Simulation summary

In3LaSc2(110) surface (P4/mmm), t_film = 10.2 Å | HSE06 (remark: doubtful: it includes the strain energy of another functional's geometry) | surface energy: 0.90 J/m²
Ge2STe (R3m), (11-20) surface, 4.0 Å film | optB86b-vdW | ionization potential: 5.00 eV
AuScSi(11-20) surface (P-6m2), t_film = 6.3 Å | PBEsol | density of states within about 0.2 eV of the Fermi level: 0.548 states/eV per atom
AsCaK (P4/nmm), neutral potassium interstitial (K_i), calculated in a cell of 24 atoms | r2SCAN | largest shift of a host atom: 0.574 Å
Bi2K2Sc2Se (I4/mmm) | HSE06 | density of states within about 0.4 eV of the Fermi level: 0.176 states/eV per atom
AlIn3P2Sb2 (Cmm2), arsenic at the antimony position (As_Sb), sublattice concentration 1/8 | SevenNet-0 (machine-learned potential) | substitution energy: -0.43 eV
AlGe3La2Rh4 (P-4m2), neutral rhodium-on-germanium antisite (Rh_Ge) (5-fold site), calculated in a cell of 30 atoms | r2SCAN | mean outward shift of the defect site's first shell of neighbours: 0.056 Å | largest shift of a host atom: 0.387 Å
FePtSb2Zr2 (I-42d), neutral iron interstitial (Fe_i), calculated in a cell of 24 atoms | PBEsol | net spin moment of the cell: 2 μB | largest spin moment on one atom: 1.854 μB